Computed values

cubic ordered Cd0.25Zn0.75Se in P-43m, Na dopant on a Cd site by r²SCAN, against HSE06's band edges => acceptor CTL w.r.t. VBM 0.34 eV, deepest defect transition level, from the nearer of the VBM and CBM 0.34 eV